Formula, Case, Method, Principal ¹³C hyperfine coupling constant of smallest magnitude [MHz], ¹³C hyperfine tensor eigenvalue with the second-largest absolute value [MHz], ¹³C hyperfine tensor eigenvalue with the largest absolute value [MHz], Core-polarization correction to the ¹³C Fermi-contact hyperfine coupling [MHz]
3C-SiC, "Cr on the Si site, 3C polytype, charge +1, spin 1/2, about D2d symmetry, nucleus: C with 4 Si at 1.88 to 1.89 Å, 3.62 Å from the atom with the most spin, mean of 4 alike", HSE, -0.70, -1.13, -1.16, 0.43